{"compound": "cadmium-doped wurtzite ZnO (25% of cation sites)", "system": "(0001) thin film, -3% epitaxial strain, one Zn₃₆Cd₁₂O₄₈ SQS supercell, lowest unconstrained path found for ferroelectric switching of 48 f.u.", "method": "GGA-PBEsol", "remark": "not checked against measurements", "energy barrier for polarization reversal [meV per formula unit]": 62.3}
{"compound": "Zn/Hf co-substituted wurtzite AlN with cation-site fractions of 16.7% Zn and 16.7% Hf", "system": "+2% biaxially strained (0001) film, disorder represented by a single Al₃₂Zn₈Hf₈N₄₈ SQS, concerted polarization flip through the flat-layered hexagonal structure", "method": "DFT-LDA", "remark": "not checked against measurements", "energy barrier for polarization reversal [meV per formula unit]": 171.4, "ΔE(reversed − initial), same dopant site occupancy [meV per formula unit]": -7.5, "c-axis spontaneous polarization, half the polarization change on switching [μC/cm²]": 108.3}
{"compound": "wurtzite AlN with O on 6.25% of the anion sites and compensating vacancies on 2.08% of the cation sites", "system": "(0001) film at -1% biaxial strain, Al47N45O3 cell, lowest unconstrained path found for polarization reversal in 48 formula units", "method": "DFT-LDA", "remark": "not checked against measurements", "energy barrier for polarization reversal [meV per formula unit]": 89.5}
{"compound": "polar orthorhombic (Pca21) HfO₂ with Al on 6.25% of the cation sites and W on 3.12% of the cation sites", "system": "fully relaxed, one Hf₂₉Al₂WO₆₄ SQS, lowest unconstrained polarization switching pathway found for 32 f.u.", "method": "GGA-PBEsol", "remark": "not checked against measurements", "energy barrier for polarization reversal [meV per formula unit]": 38.2}
{"compound": "polar orthorhombic (Pca21) Hf₀.₂₅Zr₀.₇₅O₂ with Mg on 3.12% of the cation sites and compensating vacancies on 1.56% of the O sites", "system": "σ = 0, Zr₂₄Hf₇MgO₆₃ SQS (one configuration), homogeneous P reversal through Pbcm, O anions traversing the metal planes", "method": "DFT-LDA", "remark": "not checked against measurements", "energy barrier for polarization reversal [meV per formula unit]": 133.8, "ΔE(reversed − initial), same dopant site occupancy [meV per formula unit]": 0.1, "c-axis spontaneous polarization, half the polarization change on switching [μC/cm²]": 65.8}
{"compound": "polar orthorhombic (Pca21) Hf₀.₇₅Zr₀.₂₅O₂ with Ba on 3.12% of the cation sites and compensating vacancies on 1.56% of the O sites", "system": "σ = 0, Hf₂₃Zr₈BaO₆₃ SQS (one configuration), homogeneous P reversal through Pbcm, O anions traversing the metal planes", "method": "HSE06 on r²SCAN+rVV10 geometries", "remark": "not checked against measurements", "energy barrier for polarization reversal [meV per formula unit]": 177.1}
{"compound": "polar orthorhombic (Pca21) HfO2 with La on 6.25% of the cation sites and compensating vacancies on 1.56% of the O sites", "system": "(111) film at -2% biaxial strain, one quasi-random Hf30La2O63 cell, uniform polarization reversal with oxygen crossing the cation planes, through Pbcm", "method": "GGA-PBEsol", "remark": "not checked against measurements", "energy barrier for polarization reversal [meV per formula unit]": 142.4, "ΔE(reversed − initial), same dopant site occupancy [meV per formula unit]": 11.4, "c-axis spontaneous polarization, half the polarization change on switching [μC/cm²]": 65.0}
{"compound": "polar orthorhombic (Pca21) HfO₂ with Mg on 6.25% of the cation sites and compensating vacancies on 3.12% of the O sites", "system": "+2% biaxially strained (111) film, disorder represented by a single Hf₃₀Mg₂O₆₂ SQS, concerted polarization flip, polar and spacer layers exchanging roles", "method": "HSE06 on r²SCAN+rVV10 geometries", "remark": "not checked against measurements; may be too low, as this method's own top may lie elsewhere; another path to the same state is lower", "energy barrier for polarization reversal [meV per formula unit]": 55.2}
{"compound": "wurtzite ZnS with Mg on 16.7% of the cation sites", "system": "stress-free, one quasi-random Zn40Mg8S48 cell, uniform polarization reversal through the layered hexagonal structure", "method": "r²SCAN+rVV10", "remark": "not checked against measurements", "energy barrier for polarization reversal [meV per formula unit]": 300.0, "ΔE(reversed − initial), same dopant site occupancy [meV per formula unit]": 0.0}
{"compound": "polar orthorhombic (Pca21) HfO₂ with La on 6.25% of the cation sites and V on 6.25% of the cation sites", "system": "mechanically free, single SQS configuration Hf₂₈La₂V₂O₆₄, uniform polarization flip, spacer layers turn polar and polar layers turn into spacers", "method": "r2SCAN meta-GGA", "remark": "not checked against measurements; another path to the same state is lower", "energy barrier for polarization reversal [meV per formula unit]": 21.9}
{"compound": "polar orthorhombic (Pca21) HfO₂ with La on 6.25% of the cation sites and Nb on 6.25% of the cation sites", "system": "Hf₂₈La₂Nb₂O₆₄ SQS (one configuration), (001) film strained biaxially by -2%, collective polarization reversal, o-t-o path", "method": "r2SCAN meta-GGA", "remark": "not checked against measurements", "energy barrier for polarization reversal [meV per formula unit]": 56.3, "ΔE(reversed − initial), same dopant site occupancy [meV per formula unit]": -6.7, "c-axis spontaneous polarization, half the polarization change on switching [μC/cm²]": 56.2}
{"compound": "Zn/Ti co-substituted wurtzite AlN with cation-site fractions of 16.7% Zn and 16.7% Ti", "system": "(0001) thin film, -1% epitaxial strain, one Al₃₂Zn₈Ti₈N₄₈ SQS supercell, lowest unconstrained path found for ferroelectric switching of 48 f.u.", "method": "r²SCAN+rVV10", "remark": "not checked against measurements", "energy barrier for polarization reversal [meV per formula unit]": 89.1}
{"compound": "polar o-phase of Hf₀.₅Zr₀.₅O₂ (Pca2₁)", "system": "(011) thin film, +2% epitaxial strain, one Hf₁₆Zr₁₆O₆₄ SQS supercell, lowest unconstrained path found for ferroelectric switching of 32 f.u.", "method": "r2SCAN meta-GGA", "remark": "not checked against measurements", "energy barrier for polarization reversal [meV per formula unit]": 25.6}
{"compound": "polar orthorhombic (Pca21) Hf0.5Zr0.5O2 with Ba on 3.12% of the cation sites and compensating vacancies on 1.56% of the O sites", "system": "(001) film at +1% biaxial strain, one quasi-random Zr16Hf15BaO63 cell, uniform polarization reversal with the polar and spacer layers swapping roles", "method": "GGA-PBEsol", "remark": "not checked against measurements", "energy barrier for polarization reversal [meV per formula unit]": 31.2, "ΔE(reversed − initial), same dopant site occupancy [meV per formula unit]": 21.2, "c-axis spontaneous polarization, half the polarization change on switching [μC/cm²]": 46.2}
{"compound": "polar orthorhombic (Pca21) HfO₂ with Y on 6.25% of the cation sites and V on 6.25% of the cation sites", "system": "σ = 0, Hf₂₈Y₂V₂O₆₄ SQS (one configuration), homogeneous P reversal through Pbcm, O anions traversing the metal planes", "method": "HSE06 on r²SCAN+rVV10 geometries", "remark": "not checked against measurements", "energy barrier for polarization reversal [meV per formula unit]": 169.5}
{"compound": "lutetium-doped wurtzite GaN (33.3% of cation sites)", "system": "+1% biaxially strained (0001) film, disorder represented by a single Ga₃₂Lu₁₆N₄₈ SQS, concerted polarization flip through the flat-layered hexagonal structure", "method": "DFT-LDA", "remark": "not checked against measurements", "energy barrier for polarization reversal [meV per formula unit]": 286.3, "ΔE(reversed − initial), same dopant site occupancy [meV per formula unit]": 1.4, "c-axis spontaneous polarization, half the polarization change on switching [μC/cm²]": 108.2}